DFT results

LaIrSi3 in I4mm | SCAN | density of states within about 0.2 eV of the Fermi level 0.302 states/eV per atom
Ag5InSn2 in Pmm2, at 4 GPa | DFT (LDA) | calculated band gap 0.00 eV